Crystal & Space group & Case & Theory & Remark & Result \\
\hline
low quartz (silicon dioxide) & - & Hf on the Si site complexed with F on the O site (Hf$_\text{Si}$–F$_\text{O}$), charge 0, spin 1/2, about C1 symmetry, nucleus: O with 2 Si at 1.62 Å, 1.62 Å from the atom with the most spin, the higher in isotropic coupling's size of 2 such & r²SCAN on HSE06 geometries & this charge is never the stable one; in a test radical the isotropic part was over 25% off the all-electron value & ¹⁷O A$_{iso}$ -73.1 MHz; anisotropic ¹⁷O hyperfine coupling constant b (A∥ = a + 2b) -17.5 MHz \\
HfO2 & Pca21 & Ti on Hf's site next to Y on Hf's site, charge 0, spin 1/2, about C1 symmetry, nucleus: Hf with 7 O at 2.04 to 2.22 Å, 3.19 Å from the atom with the most spin & PBEsol on HSE06 geometries & a lower, rearranged state exists; the electron may be partly the host's own & Voronoi atomic spin population ρ -0.003 electrons \\